Simulation summary

monoclinic Ag$_{3}$Br$_{2}$Cl$_{6}$Cu in Cm was studied in r2SCAN+D3(BJ) (remark: doubtful: the cells may be in different spin or electronic states, so their differences needn't come from the stated change), where its enthalpy of mixing ΔH$_{mix}$ from the Pm end members Ag$_{2}$BrCl$_{3}$ and Cu$_{2}$BrCl$_{3}$ equals 10.69 meV atom⁻¹.
monoclinic AgBr$_{2}$Cl$_{6}$Cu$_{3}$ in Cm was studied in SevenNet-0 (machine-learned potential) (remark: doubtful: it includes the strain energy of another functional's geometry), where its enthalpy of mixing ΔH$_{mix}$ from the Pm end members Ag$_{2}$BrCl$_{3}$ and Cu$_{2}$BrCl$_{3}$ equals -3.147 meV atom⁻¹.